DFT results

crystal  symmetry  method  result
InFe2Nb2  P4/mbm  MACE-MPA-0 (machine-learned potential)  shear modulus (VRH average) 59.89 GPa; Hill Young's modulus EH 157.5 GPa; elastic stiffness coefficient c11 215.1 GPa; elastic stiffness coefficient c12 117.3 GPa; elastic stiffness coefficient c13 107.9 GPa; elastic stiffness coefficient c33 186.0 GPa
Mo3Al2Nb3  Immm  MACE-MPA-0 (machine-learned potential)  shear modulus (VRH average) 67.28 GPa; Hill Young's modulus EH 181.2 GPa; Poisson's ratio (Voigt–Reuss–Hill average) 0.347; longitudinal sound speed in the polycrystalline material 6.064 km s⁻¹; polycrystalline transverse sound velocity 2.937 km s⁻¹; elastic-constant Debye temperature TD 385.9 K
PbGaPt2Mg4  P-6m2  MACE-MPA-0 (machine-learned potential)  shear modulus (VRH average) 26.99 GPa; Hill Young's modulus EH 72.78 GPa; elastic stiffness coefficient c11 120.2 GPa; elastic stiffness coefficient c12 92.52 GPa; elastic stiffness coefficient c13 32.25 GPa; elastic stiffness coefficient c33 165.4 GPa
Al5LiIr6  Cmmm  PET-MAD-S 1.6 (machine-learned potential)  shear modulus (VRH average) 133.7 GPa; Hill Young's modulus EH 331.4 GPa; Poisson's ratio (Voigt–Reuss–Hill average) 0.239; longitudinal sound speed in the polycrystalline material 5.369 km s⁻¹; polycrystalline transverse sound velocity 3.144 km s⁻¹; elastic-constant Debye temperature TD 438.6 K
Cu4TlRbCl4I2  Pm  PET-MAD-S 1.6 (machine-learned potential)  shear modulus (VRH average) 10.82 GPa; Hill Young's modulus EH 27.11 GPa; Poisson's ratio (Voigt–Reuss–Hill average) 0.253; longitudinal sound speed in the polycrystalline material 2.588 km s⁻¹; polycrystalline transverse sound velocity 1.488 km s⁻¹; elastic-constant Debye temperature TD 164.8 K
LiZr4  C2/m  PET-OMAD-S (machine-learned potential)  shear modulus (VRH average) 15.66 GPa; Hill Young's modulus EH 44.02 GPa; Poisson's ratio (Voigt–Reuss–Hill average) 0.406; longitudinal sound speed in the polycrystalline material 4.051 km s⁻¹; polycrystalline transverse sound velocity 1.615 km s⁻¹; elastic-constant Debye temperature TD 198.8 K
In4NP2As  C2  PET-OMat-S (machine-learned potential)  shear modulus (VRH average) 31.18 GPa; Hill Young's modulus EH 80.49 GPa; highest phonon frequency at q = 0 for the cell used in the calculation 440.4 1/cm; energy relative to the Pmm2 ordering with 29% unlike pairs -23.60 meV/atom; Poisson's ratio (Voigt–Reuss–Hill average) 0.291; calculated Vickers hardness (empirical relation) 4.709 GPa
NaSbSe2  R-3m  DFT (PBEsol)  shear modulus (VRH average) 23.01 GPa; Hill Young's modulus EH 57.79 GPa; elastic stiffness coefficient c11 81.64 GPa; elastic stiffness coefficient c12 23.53 GPa; elastic stiffness coefficient c13 24.43 GPa